Ta8Rh [I4/mmm] was studied in r2SCAN-L, where its mean density of states in a window of roughly ±0.4 eV centred on EF equals 0.928 states/eV per atom.

Within PET-OMat-S (machine-learned potential), neutral antisite sulfur on the mercury sublattice (next to 4 S) in Cd5Hg2S6Se [Imm2] (28 atoms per supercell, pure elements as reference) (remark: doubtful: the cell, or its vacuum, may be too small for this result) is found to have an E_f of 1.51 eV.

A platinum-for-tin substitution in Cu2SnTe3 [Cm] (1 out of 5) was studied in r2SCAN, where its unit-cell edge length a equals 7.449 Å, its b-axis lattice constant equals 12.82 Å, its c-axis length equals 4.323 Å, its average nearest-neighbor distance at the 4-coordinate dopant site equals 2.603 Å and its volume change per atom equals -2.538 %.

Within SevenNet-0 (machine-learned potential), neutral antisite rhodium on the copper sublattice in Ti2MnRh2CuGa2 [P-4m2] (32 atoms per supercell, pure elements as reference) is found to have an E_f of -1.21 eV.

Within HSE06, a germanium-for-indium substitution in CuHg2InS4 [Pmn21] (1 out of 4) (remark: doubtful: it includes the strain energy of another functional's geometry) is found to have an energy of substitution of 2.01 eV.

Within HLE16, the neutral fluorine self-interstitial in CsHgBiF6 [P312] (periodic cell with 27 atoms) is found to have a total spin moment ms of the cell of 1 Bohr magnetons and a largest local spin magnetic moment μ_spin of 0.223 Bohr magnetons.

LaIr4B4 (001) [P42/n] (film 5.9 angstroms in thickness) was studied in r2SCAN, where its surface energy per unit area equals 2.13 J/m2.

Within GFN1-xTB (tight binding), Ti substituting for Nb (site 3 of 6) in Nb3S5 [P1] (1 in 12) is found to have a computed energy gap between occupied and unoccupied states of 0.000 eV.

Within r2SCAN+D3(BJ)-ATM, an oxygen-for-sulfur substitution in Cu3AsS4 [I-42m] (1 out of 16) (remark: doubtful: the average over energy may be far from the value at the Fermi level itself, and can even change the other way) is found to have a mean density of states in a window of roughly ±0.4 eV centred on EF of 0.167 states/eV per atom.

AcOH [F-43m] was studied in B3LYP, where its computed largest eigenvalue gap in the neighborhood of the Fermi level equals 5.444 eV and its computed energy gap between occupied and unoccupied states equals 5.444 eV.

Within SOGGA11-X, Cd2TaNbO7 [Cm] (remark: doubtful: it includes the strain energy of another functional's geometry) is found to have an energy of mixing ΔE_mix (reference states: Cd2Nb2O7 and Cd2Ta2O7, both in space group C2/m) of -0.135 meV per atom.

IrFe4Ru4 [I4/mmm] was studied in optPBE-vdW (remark: doubtful: it includes the strain energy of another functional's geometry), where its energy of mixing ΔE_mix (reference states: IrRu8 and IrFe8, both in space group I4/mmm) equals 18.90 meV per atom.

Within LDA, Ru substituting for Co in Fe6Co2PdNi3 [P2/m] (1 in 4) is found to have a mean density of states in a window of roughly ±0.4 eV centred on EF of 1.267 states/eV per atom, a spin polarization near EF of 0.27 %, a total spin moment ms of the cell of 35.09 Bohr magnetons and a largest local spin magnetic moment μ_spin of 2.405 Bohr magnetons.

Within r2SCAN+SOC, the (110) surface of La4CuZn [P4/mmm] (7.9 Å film) (remark: doubtful: it includes the strain energy of another functional's geometry) is found to have a surface energy per unit area of 0.75 J/m2.

Pt2Al3 [P-3m1] was studied in OFR2, where its mean density of states in a window of roughly ±0.4 eV centred on EF equals 0.191 states/eV per atom.

Within OFR2, CaGa3Al (100) [I4mm] (film 13.0 angstroms in thickness) is found to have a WF of 3.88 eV.